DFT results

SiHBr₃ adsorbate on Mo(110); optB88-vdW//rev-vdW-DF2 (remark: the same calculation in rev-vdW-DF2 missed its lab check on binding energies; some starts fell apart, so it may be short-lived); harmonic ΔG_ads at 200 °C, 10 Pa: 0.20 eV; harmonic ΔG_ads at 300 °C, 10 Pa: 0.45 eV; harmonic ΔG_ads at 400 °C, 10 Pa: 0.70 eV